First-principles data

r2SCAN meta-GGA predicts that tetragonal Ca₂PtAu (P4/mmm, no. 123) (remark: doubtful) has a near-Fermi-level density of states (DOS, window half-width ≈ 0.2 eV) of 0.405 states/eV per atom. HISS predicts that orthorhombic K₂Li₂SnTe₄ (Fmm2, no. 42) (+3.6% (001) biaxial strain, out-of-plane dimension fixed) has a theoretical lowest direct bandgap of 2.318 eV.